Computed values

ωB97X-D3(BJ) gives the transition state of the gas-phase protolysis IrF6 + HCOOH → Ir(HCOO)F5 + HF (quartet path) a magnitude of ν_imag of 152 cm⁻¹, a Hirshfeld charge of the first reactant fragment of -0.36 e and an integrated spin density on the atoms of reactant 1 of 1.99.

ωB97X-D3(BJ) predicts that the transition state of the gas-phase reaction Al(CH3CH(CH3)O)(CH3)2 + HOSiH2OSiH2OH → Al(OSiH2OSiH2OH)(CH3CH(CH3)O)(CH3) + CH4 (singlet path, step 2 of 2; path: direct proton transfer from the second OH; second reactant: a molecular model of a pair of neighbouring silanols; surface modeled: silica) has a magnitude of ν_imag of 1155 cm⁻¹, a length of the additional Al-O bond between the two reactants of 1.90 Å, an Al-O MBO (additional reactant–reactant bond) of 0.61 and a Hirshfeld charge of the first reactant fragment of 0.11 e.

ωB97X-D3(BJ) gives the gas-phase RhCl(PF3) + CH4 → RhH(CH3)Cl(PF3) oxidative addition transition state (along the triplet reaction path) a magnitude of ν_imag of 371 cm⁻¹, a Hirshfeld charge of the first reactant fragment of 0.05 e and an integrated spin density on the atoms of reactant 1 of 1.75.

ωB97X-D3(BJ) predicts that the transition state of the gas-phase protolysis CoCp(CO)2 + N2H4 → Co(NH2NH)(CO)2 + CpH (singlet PES) has a magnitude of ν_imag of 1391 cm⁻¹ and a Hirshfeld charge of the first reactant fragment of -0.33 e.

ωB97X-D3(BJ) gives the transition state of the gas-phase reaction Ru(C2H5)Cp(CO)2 + cyclo[CH2SiH2CH2SiH2] → Ru(CH2SiH2CH2SiH2CH2CH3)Cp(CO)2 (singlet path, step 1 of 2; second reactant: a molecular model of a carbosilane ring of two Si; surface modeled: a low-k organosilicate) a magnitude of ν_imag of 104 cm⁻¹, a length of the additional Ru-Si bond between the two reactants of 2.72 Å, a Ru-Si MBO (additional reactant–reactant bond) of 0.30 and a Hirshfeld charge of the first reactant fragment of -0.03 e.

ωB97X-D3(BJ) gives the transition state of the gas-phase reaction SiCl(CH3)3 + SiH3OSiOSiH3 → Si(CH3)3(SiCl(OSiH3)2) (singlet path; second reactant: a molecular model of a twofold Si, which is a silylene; surface modeled: silica) a magnitude of ν_imag of 222 cm⁻¹ and a Hirshfeld charge of the first reactant fragment of 0.04 e.

ωB97X-D3(BJ) predicts that the transition state of the gas-phase reaction RuO4 + HOSiH2OSiH2OH → RuO3(OSiH2OSiH2OH)(OH) (singlet path; path: proton relay through the neighboring OH; second reactant: a molecular model of a pair of neighbouring silanols; surface modeled: silica) has a magnitude of ν_imag of 757 cm⁻¹ and a Hirshfeld charge of the first reactant fragment of 0.12 e.

ωB97X-D3(BJ) predicts that the transition state of the gas-phase oxidative addition Ru(CH2CHCHCH2)(CO)2 + SiH4 → RuH(CH2CHCHCH2)(SiH3)(CO)2 (singlet path, step 2 of 2) has a magnitude of ν_imag of 102 cm⁻¹ and a Hirshfeld charge of the first reactant fragment of 0.04 e.

ωB97X-D3(BJ) gives the transition state of the gas-phase oxidative addition Ir(EtCp) + CH4 → IrH(EtCp)(CH3) (singlet path, step 2 of 2) a magnitude of ν_imag of 370 cm⁻¹, a length of the additional Ir-H bond between the two reactants of 2.15 Å, an Ir-H MBO (additional reactant–reactant bond) of 0.14 and a Hirshfeld charge of the first reactant fragment of -0.10 e.

ωB97X-D3(BJ) gives the gas-phase PtCl2(CO)2 + SiH2Cl2 → Pt(SiH2Cl)Cl3(CO)2 oxidative addition transition state (singlet PES) a magnitude of ν_imag of 142 cm⁻¹ and a Hirshfeld charge of the first reactant fragment of 0.10 e.

ωB97X-D3(BJ) gives the transition state of the gas-phase oxidative addition MoCl4 + H2O → MoH(OH)Cl4 (singlet path) a magnitude of ν_imag of 1147 cm⁻¹ and a Hirshfeld charge of the first reactant fragment of 0.06 e.

ωB97X-D3(BJ) predicts that the transition state of the gas-phase reaction Ru(C2H5)Cp(CO)2 + Si(NH2)4 → Ru(NHSi(NH2)3)Cp(CO)2 + C2H6 (singlet path; second reactant: a molecular model of an amino group; surface modeled: silicon nitride) (remark: another of the model's groups binds in the highest saddle, which may lie too low) has a magnitude of ν_imag of 1511 cm⁻¹, a length of the additional Ru-N bond between the two reactants of 2.18 Å, a Ru-N MBO (additional reactant–reactant bond) of 0.42, a length of the additional Ru-H bond between the two reactants of 1.85 Å, a Ru-H MBO (additional reactant–reactant bond) of 0.19 and a Hirshfeld charge of the first reactant fragment of -0.05 e.

ωB97X-D3(BJ) predicts that the transition structure for formation of SiHCl3 and SiH3Cl via gas-phase ligand exchange of SiCl4 with SiH4 (singlet PES) has a magnitude of ν_imag of 259 cm⁻¹, a r(Si–Si) for the extra bond between the two reactant fragments of 2.97 Å, a Si-Si Mayer index, additional bond between the reaction partners of 0.15 and a Hirshfeld charge of the first reactant fragment of -0.03 e.

ωB97X-D3(BJ) gives the transition structure for formation of BCl(CH3)2 and SiH2ClCH3 via gas-phase ligand exchange of B(CH3)3 with SiH2Cl2 (singlet PES) a magnitude of ν_imag of 125 cm⁻¹, a length of the additional B-Si bond between the two reactants of 2.32 Å, a B-Si MBO (additional reactant–reactant bond) of 0.23 and a Hirshfeld charge of the first reactant fragment of 0.00 e.

ωB97X-D3(BJ) gives the transition structure for formation of ZrHCl3 and SiHCl3 via gas-phase ligand exchange of ZrCl4 with SiH2Cl2 (singlet PES) a magnitude of ν_imag of 131 cm⁻¹, a length of the additional Zr-Si bond between the two reactants of 2.97 Å, a Zr-Si MBO (additional reactant–reactant bond) of 0.21, a length of the additional Zr-Cl bond between the two reactants of 2.77 Å, a Zr-Cl MBO (additional reactant–reactant bond) of 0.33 and a Hirshfeld charge of the first reactant fragment of -0.07 e.

ωB97X-D3(BJ) predicts that the transition structure for formation of In(C2H5)Cl2 and Al(C2H5)2Cl via gas-phase ligand exchange of InCl3 with Al(C2H5)3 (singlet PES) has a magnitude of ν_imag of 34 cm⁻¹ and a Hirshfeld charge of the first reactant fragment of -0.18 e.

ωB97X-D3(BJ) predicts that the transition state of the gas-phase reaction Si(CH3)2(N(CH3)2)2 + Si(OH)(OSiH3)3 → Si(OH)(CH3)2(N(CH3)2) + Si(OSiH3)3(N(CH3)2) (singlet path; second reactant: a molecular model of a lone silanol; surface modeled: silica) has a magnitude of ν_imag of 69 cm⁻¹ and a Hirshfeld charge of the first reactant fragment of 0.18 e.

ωB97X-D3(BJ) gives the gas-phase Pt(CH3)2 + NH3 → PtH(CH3)2(NH2) oxidative addition transition state (singlet PES) a magnitude of ν_imag of 936 cm⁻¹ and a Hirshfeld charge of the first reactant fragment of 0.05 e.

ωB97X-D3(BJ) gives the transition state of the gas-phase ligand exchange Ru(Me-amd)2(CO)2 + Si2H6 → RuH(Me-amd)(CO)2 + CH3NC(CH3)N(CH3)SiH2SiH3 (singlet path, step 2 of 2; Me-amd: N,N'-dimethylacetamidinate) a magnitude of ν_imag of 77 cm⁻¹, a length of the additional Ru-Si bond between the two reactants of 2.61 Å, a Ru-Si MBO (additional reactant–reactant bond) of 0.35 and a Hirshfeld charge of the first reactant fragment of 0.14 e.

ωB97X-D3(BJ) gives the NbF5 + SiH2Cl2 → Nb(SiHCl2)F4 + HF silylation transition state in the gas phase (singlet PES) a magnitude of ν_imag of 619 cm⁻¹, a length of the additional Nb-H bond between the two reactants of 2.12 Å, a Nb-H MBO (additional reactant–reactant bond) of 0.13, a length of the additional Nb-Cl bond between the two reactants of 2.75 Å, a Nb-Cl MBO (additional reactant–reactant bond) of 0.36 and a Hirshfeld charge of the first reactant fragment of -0.14 e.

ωB97X-D3(BJ) gives the transition structure for formation of NbBr4Cl and SiH2BrCl via gas-phase ligand exchange of NbBr5 with SiH2Cl2 (singlet PES) a magnitude of ν_imag of 144 cm⁻¹ and a Hirshfeld charge of the first reactant fragment of 0.07 e.

ωB97X-D3(BJ) predicts that the transition state of the gas-phase silylation WF6 + Si2H6 → W(SiH3)F5 + SiH3F (singlet path) has a magnitude of ν_imag of 215 cm⁻¹, a length of the additional W-Si bond between the two reactants of 3.03 Å, a W-Si MBO (additional reactant–reactant bond) of 0.24 and a Hirshfeld charge of the first reactant fragment of -0.07 e.

ωB97X-D3(BJ) predicts that the transition state of the gas-phase abstraction TiCpCl3 + H → TiCpCl2 + HCl (via the spin-doublet route) has a magnitude of ν_imag of 1512 cm⁻¹, a length of the additional Ti-H bond between the two reactants of 3.36 Å, a Ti-H MBO (additional reactant–reactant bond) of 0.14, a Hirshfeld charge of the first reactant fragment of 0.00 e and an integrated spin density on the atoms of reactant 1 of 0.38.

ωB97X-D3(BJ) gives the transition state of the gas-phase ligand exchange SiH(CH3)3 + SiH2Cl2 → SiHCl(CH3)2 + SiH2ClCH3 (singlet path) a magnitude of ν_imag of 187 cm⁻¹, a r(Si–Si) for the extra bond between the two reactant fragments of 2.88 Å, a Si-Si Mayer index, additional bond between the reaction partners of 0.17 and a Hirshfeld charge of the first reactant fragment of 0.29 e.

ωB97X-D3(BJ) gives the transition state of the gas-phase oxidative addition Rh(CH2CHCH2)(CO)2 + HI → RhH(CH2CHCH2)I(CO)2 (singlet path) a magnitude of ν_imag of 90 cm⁻¹ and a Hirshfeld charge of the first reactant fragment of 0.14 e.

ωB97X-D3(BJ) predicts that the Rh(CH2CHCH2)(CO)2 + Si2H6 → Rh(SiH3)(CO)2 + SiH3CH2CHCH2 silylation transition state in the gas phase (reaction step 1 of 2 on the singlet potential energy surface) has a magnitude of ν_imag of 162 cm⁻¹, a length of the additional Rh-Si bond between the two reactants of 2.90 Å, a Rh-Si MBO (additional reactant–reactant bond) of 0.19 and a Hirshfeld charge of the first reactant fragment of 0.12 e.

ωB97X-D3(BJ) gives the transition state of the gas-phase protolysis Ru(C2H5)Cp(CO)2 + H2O2 → Ru(OOH)Cp(CO)2 + C2H6 (singlet PES) a magnitude of ν_imag of 1029 cm⁻¹, a length of the additional Ru-H bond between the two reactants of 1.86 Å, a Ru-H MBO (additional reactant–reactant bond) of 0.18 and a Hirshfeld charge of the first reactant fragment of 0.22 e.

ωB97X-D3(BJ) gives the saddle point for the gas-phase SnCl4 + HCOOH → Sn(HCOO)Cl3 + HCl protonolysis reaction (singlet PES) a magnitude of ν_imag of 68 cm⁻¹ and a Hirshfeld charge of the first reactant fragment of 0.06 e.

ωB97X-D3(BJ) gives the proton-transfer transition state of the gas-phase ligand exchange TaF5 + (CH3)2NNH2 → Ta(CH3N(CH3)NH)F4 + HF (singlet PES) a magnitude of ν_imag of 545 cm⁻¹ and a Hirshfeld charge of the first reactant fragment of -0.32 e.

ωB97X-D3(BJ) predicts that the saddle point for the gas-phase SiH2I2 + HCl → SiH2ClI + HI protonolysis reaction (singlet PES) has a magnitude of ν_imag of 229 cm⁻¹ and a Hirshfeld charge of the first reactant fragment of -0.22 e.

ωB97X-D3(BJ) gives the transition state of the gas-phase reaction Ru(chd)(CO)2 + Si(OOH)(OSiH3)3 → RuH(OOSi(OSiH3)3)(chd)(CO)2 (singlet path; second reactant: a molecular model of a hydroperoxide; surface modeled: silica; chd: 1,3-cyclohexadiene) a magnitude of ν_imag of 1192 cm⁻¹ and a Hirshfeld charge of the first reactant fragment of 0.29 e.

ωB97X-D3(BJ) predicts that the transition state of the gas-phase reaction RuCp2 + SiF(OSiH3)3 → RuCpF + Si(OSiH3)3(cyclo[CHCHCHCHCH]) (singlet path, step 1 of 2; second reactant: a molecular model of a fluoride; surface modeled: silica) has a magnitude of ν_imag of 128 cm⁻¹ and a Hirshfeld charge of the first reactant fragment of 0.41 e.